Simulation summary

Within r2SCAN+rVV10, a w-Al0.86Sc0.14N(0001) parallel-plate capacitor (WSi2(110) plates, shorted, V = 0) (8 cation planes thick, ordered alloy with zigzag chains of the rarer cation, tetragonal WSi2 strained to fit the film, abrupt single-domain model, at the interface that the polarization points away from) (remark: not checked against measurements; the electrode is strained by up to 7.7%; an electrode reconstructed) is found to have an areal density of N(film)–Si(electrode) contacts of 6.6 per nm², a minimum N(film)–Si(electrode) interatomic distance d_min of 1.81 Å, an average length of interfacial contacts between N atoms of the film and Si atoms of the electrode of 1.82 Å, an areal density of N(film)–W(electrode) contacts of 4.9 per nm², a minimum N(film)–W(electrode) interatomic distance d_min of 2.15 Å and an average length of interfacial contacts between N atoms of the film and W atoms of the electrode of 2.27 Å.